VReS3Te (space group No. 156) by r²SCAN+D3(BJ) → density 6.972 g/cm³, mean distance to the nearest neighbour 2.418 Å, lattice constant a 3.212 Å, lattice constant c 12.29 Å, mean distance from the V site to its 6 nearest neighbours 2.350 Å
FeBi2 (space group No. 58) by r2SCAN meta-GGA → density 10.38 g/cm³, mean distance to the nearest neighbour 2.736 Å, lattice constant a 5.906 Å, lattice constant b 6.885 Å, lattice constant c 3.730 Å, mean distance from the Bi site to its 4 nearest neighbours 2.833 Å
BGe2P (space group No. 122) by HSE06 hybrid DFT → density 4.642 g/cm³, mean distance to the nearest neighbour 2.153 Å, lattice constant a 5.127 Å, lattice constant c 10.18 Å, mean distance from Ge to its 2 nearest neighbours 2.081 Å
SrCdO2 (space group No. 166) by r2SCAN meta-GGA → density 6.432 g/cm³, mean distance to the nearest neighbour 2.444 Å, lattice constant a 3.531 Å, lattice constant c 16.65 Å, mean distance from the Sr site to its 6 nearest neighbours 2.512 Å
PbCd2Se3 (space group No. 44) by r2SCAN meta-GGA → density 5.759 g/cm³, mean distance to the nearest neighbour 2.698 Å, lattice constant a 4.398 Å, lattice constant b 13.84 Å, lattice constant c 6.337 Å, mean distance from Se to its 3 nearest neighbours 2.691 Å
half-Heusler TiPtGe (space group F-43m), +3% biaxial strain in the (110) plane by r2SCAN meta-GGA → density 9.632 g/cm³, mean distance to the nearest neighbour 2.582 Å, shortest distance from Ge to its first shell of neighbours 2.584 Å, longest distance from Ge to its first shell of neighbours 2.629 Å, strain normal to the (110) plane -2.602 %
Lu4Al3N7 (space group R3m) by DFT (PBEsol) → density 9.445 g/cm³, mean distance to the nearest neighbour 2.205 Å, lattice constant a 3.158 Å, lattice constant c 53.69 Å, mean distance from the Lu site to its 6 nearest neighbours 2.294 Å
YPdAs (space group No. 216) by r2SCAN meta-GGA → density 7.013 g/cm³, mean distance to the nearest neighbour 2.749 Å, lattice constant a 6.349 Å, mean distance from the As site to its 4 nearest neighbours 2.749 Å